First-principles data

Q: What does LAK on r2SCAN geometries give for an O atom (bonded to 3 Ga; 3.68 Å from the defect) at an O vacancy (charge +2; the missing O was bonded to 1 Ga and 3 Zn; nearest metals Zn at 1.8 Å, Ga at 2.0 Å, Zn at 2.8 Å, Zn at 2.8 Å and In at 3.5 Å) in amorphous InGaZnO4 of low density (5.24 g/cm³) (remark: such values missed their lab check; a learned potential made the glass; includes a lasting rearrangement of the glass)?
A: The NQCC C_Q for ¹⁷O is 5.82 MHz.